First-principles data

Compound, Symmetry, Case, Theory, Result, experiment
orthorhombic iron disulfide, -, (001) plane strained biaxially by -1.5%, GGA-PBE, "frequency of the lowest Γ-point optical mode (negative values denote imaginary frequencies) 205.7 cm⁻¹; orientationally averaged electronic relative permittivity εr,∞ 19.39; long-wavelength index of refraction (isotropic average) 4.403", "unstrained FeS2 (Pa-3): electronic permittivity = 21.32 (infrared reflectivity oscillator fit); unstrained FeS2 (pyrite type, Pa-3): refractive index = 2.5 (at 496 nm)"
germanium monosulfide, R3m, -, GGA-PBEsol, frequency of the lowest Γ-point optical mode (negative values denote imaginary frequencies) 94.46 cm⁻¹, -
WMoN2, P-3m1, -, PET-OMat-S (machine-learned potential), frequency of the lowest Γ-point optical mode (negative values denote imaginary frequencies) 131.4 cm⁻¹, -
zirconium disulfide, -, "isolated sheet, +2% equibiaxial in-plane strain", GFN1-xTB (tight binding), frequency of the lowest Γ-point optical mode (negative values denote imaginary frequencies) 146.6 cm⁻¹, -
beta-H2CdO2, -, -, PET-OMAD-S+D3(BJ) (machine-learned potential), frequency of the lowest Γ-point optical mode (negative values denote imaginary frequencies) 242.4 cm⁻¹, -
ZnCaO2, P-4m2, -, SevenNet-0 (machine-learned potential), frequency of the lowest Γ-point optical mode (negative values denote imaginary frequencies) 185.6 cm⁻¹, -
ordered Ga0.5Al0.5As0.5Sb0.5, R3m, -, GGA-PBE, frequency of the lowest Γ-point optical mode (negative values denote imaginary frequencies) 55.90 cm⁻¹, -
cubic diamond (carbon), -, (111) plane strained biaxially by +0.5%, non-SCC DFTB (tight binding), frequency of the lowest Γ-point optical mode (negative values denote imaginary frequencies) 1338 cm⁻¹, -
ScLaF6, P-3m1, -, SevenNet-l3i5+D3(BJ) (machine-learned potential), frequency of the lowest Γ-point optical mode (negative values denote imaginary frequencies) -136.4 cm⁻¹, -
Ta3Ti2C5, C2/m, -, PET-OMat-S (machine-learned potential), frequency of the lowest Γ-point optical mode (negative values denote imaginary frequencies) 136.5 cm⁻¹, -
ZrLi2TeO6, R3, -, GGA-PBE, "frequency of the lowest Γ-point optical mode (negative values denote imaginary frequencies) 161.9 cm⁻¹; orientationally averaged electronic relative permittivity εr,∞ 4.362; long-wavelength index of refraction (isotropic average) 2.088; birefringence n∥ − n⊥ relative to the optic axis 0.054", -
rock-salt SnSe, Fm-3m, -1.5% uniaxial strain along [001], GGA-PBEsol, frequency of the lowest Γ-point optical mode (negative values denote imaginary frequencies) 40.68 cm⁻¹, -
AlBN2, Cm, "under biaxial strain of +1% in the (001) plane, other dimensions fixed", GGA-PBE, "frequency of the lowest Γ-point optical mode (negative values denote imaginary frequencies) 111.1 cm⁻¹; orientationally averaged electronic relative permittivity εr,∞ 5.136; long-wavelength index of refraction (isotropic average) 2.266", -
ordered In0.5Ga0.5As0.5Sb0.5, R3m, (0001) plane strained biaxially by +3.6%, MACE-MPA-0 (machine-learned potential), frequency of the lowest Γ-point optical mode (negative values denote imaginary frequencies) 47.79 cm⁻¹, -
PtCoW6, P4/mmm, -, MACE-MPA-0 (machine-learned potential), frequency of the lowest Γ-point optical mode (negative values denote imaginary frequencies) 56.26 cm⁻¹, -
KScPBr, R3m, -, MACE-MPA-0 (machine-learned potential), frequency of the lowest Γ-point optical mode (negative values denote imaginary frequencies) 73.14 cm⁻¹, -
ZrPI, P3m1, -, PBE+D3(BJ), frequency of the lowest Γ-point optical mode (negative values denote imaginary frequencies) 94.21 cm⁻¹, -
Sn2Cu3Ni3, Pm, -, PET-OMat-S (machine-learned potential), frequency of the lowest Γ-point optical mode (negative values denote imaginary frequencies) 84.54 cm⁻¹, -
cubic cadmium selenide, F-43m, (001) plane strained biaxially by +2%, GGA-PBEsol, frequency of the lowest Γ-point optical mode (negative values denote imaginary frequencies) 159.7 cm⁻¹, -
Al2AsSb, R3m, -, GGA-PBE, frequency of the lowest Γ-point optical mode (negative values denote imaginary frequencies) 61.03 cm⁻¹, -
magnesium antimonide, P-3m1, -, r²SCAN, frequency of the lowest Γ-point optical mode (negative values denote imaginary frequencies) 77.56 cm⁻¹, -
BiSbSTe2, R3m, -, MACE-MPA-0+D3(BJ) (machine-learned potential), frequency of the lowest Γ-point optical mode (negative values denote imaginary frequencies) 44.07 cm⁻¹, -
4H-silicon carbide, -, (0001) plane strained biaxially by +4.5%, GGA-PBEsol, "frequency of the lowest Γ-point optical mode (negative values denote imaginary frequencies) 187.7 cm⁻¹; orientationally averaged electronic relative permittivity εr,∞ 7.479", "unstrained SiC (4H, P63mc): electronic permittivity = 6.78 (along c)"
Sc2GaN3, P3m1, -, GGA-PBEsol, "frequency of the lowest Γ-point optical mode (negative values denote imaginary frequencies) 90.48 cm⁻¹; orientationally averaged electronic relative permittivity εr,∞ 6.781", -